Calculated properties

At the HSE06 level, monoclinic CuAuGa2Te4 (Pc) shows a computed band-gap energy of 0.92 eV.
According to r2SCAN, the triclinic AlMo3O8 (001) surface (P-1) has a workfunction of 3.87 eV.
According to r2SCAN, orthorhombic Ni2MnS3 (Imm2) has a formation energy of -0.62 eV per atom.
According to r2SCAN+rVV10, Na6CaPdSc2O8 (P-1) has a theoretical density of 3.57 g/cm3, an E_compound − E_competing phases of 37 meV per atom and a cohesive energy of the solid of 4.80 eV per atom.
According to r2SCAN, orthorhombic Mg3B5C (Cmmm) has a spread of the SC gap Δ(k) over the FS (r2SCAN, incl. any SOC correction) of 311 %, a defect-free London length λL calculated with r2SCAN, including the spin-orbit correction if any of 44 nm, an intrinsic coherence length ξ0 (r²SCAN, SOC-corrected where applicable) of 461 nm, a λ⟨ω²⟩ (r2SCAN, with any SOC correction) of 2406 meV² and a logarithmic moment ω_log of the Eliashberg spectral function at the r2SCAN level, after any spin-orbit correction of 67.3 meV.
At the HSE06 level, orthorhombic PbBiCuTeSe2 (Pnma) shows a formation energy of -0.35 eV per atom.
According to r2SCAN+rVV10, the orthorhombic CdGa2GeAs4 (110) surface (Pmn2_1) has a surface energy of 0.64 J/m2.
According to r2SCAN+rVV10, W2Si3As3TeS3 (P-6) has a K0 of 41 GPa.
At the r2SCAN+U level, rhombohedral InMoO3 (R3c) shows a shear modulus of 69.4 GPa and a tensile modulus of 185 GPa.
According to r2SCAN, Suzuki phase Na6CdCl8 has a formation energy of -1.96 eV per atom.
Experimentally, TeSeO4 (Cc) has a density of 4.927 g/cm³ (X-ray diffraction). At the r2SCAN+D4 level, TeSeO4 (P42/m) shows a theoretical density of 4.92 g/cm3.
According to G₀W₀@r2SCAN, BiGaSe2 (R-3m) has a hot-electron lifetime at 2 eV (G0W0) of 11.7 fs, a mean free path for inelastic scattering of 2 eV electrons at the G0W0 level of 7.7 nm, a mean free path for inelastic scattering of 5 eV electrons at the G0W0 level of 2.9 nm, a G0W0 quasiparticle lifetime of holes 2 eV below the Fermi level of 10.8 fs and a hot-hole inelastic mean free path λh at 2 eV from one-shot GW of 7.4 nm.